Calculated properties

non-crystalline InGaZnO$_{4}$ formed by cooling at 3 kelvin per picosecond, O atom (neighbours Ga at 1.93 Å (which has 4 O), Zn at 1.93 Å (4 O), In at 2.10 Å (5 O), Zn at 2.34 Å (5 O); H at 2.04 Å; 1.78 Å from the defect) at an O vacancy holding one H (charge -1; as H on metal; the missing O was bonded to 1 In, 1 Ga and 2 Zn; nearest metals Ga at 1.2 Å, Ga at 1.7 Å, Ga at 2.8 Å, Zn at 3.0 Å and In at 3.3 Å) | r2SCAN meta-GGA (remark: not checked against measurements; a learned potential made the glass; it may ionize in a larger cell; metals trap two of the electrons, and in HSE06 such forms are almost never as stable as charge +1; without the cell's charged background, about 0.2 eV higher per unit of positive charge; with the core hole its sign may differ) | initial-state O 1s core-level shift (CLS) from the mean O binding energy in the defect-free film: -0.45 eV | O 1s binding energy shift in the initial-state approximation, relative to the same atom without the defect: -0.82 eV
amorphous oxide with a metal composition of In:Ga:Zn = 1:2:1, O atom (bonded to 2 Ga and 1 Zn; 3.94 Å from the defect) at an O vacancy holding one H (charge +1; as H on metal; the missing O was bonded to 1 In, 1 Ga and 1 Zn; nearest metals Ga at 1.7 Å, Zn at 1.9 Å, In at 2.9 Å, Zn at 3.5 Å and Ga at 3.5 Å) | r2SCAN meta-GGA (remark: not checked against measurements; a learned potential made the glass; includes a lasting rearrangement of the glass; without the cell's charged background, about 0.2 eV higher per unit of positive charge; with the core hole its sign may differ) | initial-state O 1s core-level shift (CLS) from the mean O binding energy in the defect-free film: 0.13 eV | O 1s binding energy shift in the initial-state approximation, relative to the same atom without the defect: -0.10 eV
amorphous oxide with a metal composition of In:Ga:Zn = 4:1:1, O atom (bonded to 3 In and 1 Zn; 2.88 Å from the defect) at an O vacancy holding two H (charge 0; as two H on metals; the missing O was bonded to 3 In and 1 Zn; nearest metals In at 2.1 Å, In at 2.1 Å, In at 2.1 Å, In at 3.3 Å and In at 3.8 Å) | r2SCAN meta-GGA (remark: not checked against measurements; a learned potential made the glass; includes a lasting rearrangement of the glass; with the core hole its sign may differ) | initial-state O 1s core-level shift (CLS) from the mean O binding energy in the defect-free film: -0.16 eV | O 1s binding energy shift in the initial-state approximation, relative to the same atom without the defect: 0.00 eV
amorphous In-Ga-O with In:Ga = 1:1, O atom (bonded to 2 In and 1 Ga; 2.76 Å from the defect) at interstitial H (charge +1; as a hydroxyl; nearest metals In at 2.7 Å, In at 2.7 Å, In at 2.7 Å, Ga at 3.0 Å and In at 3.3 Å) | r2SCAN meta-GGA (remark: not checked against measurements; a learned potential made the glass; without the cell's charged background, about 0.2 eV higher per unit of positive charge; with the core hole its sign may differ) | initial-state O 1s core-level shift (CLS) from the mean O binding energy in the defect-free film: -0.10 eV | O 1s binding energy shift in the initial-state approximation, relative to the same atom without the defect: 0.01 eV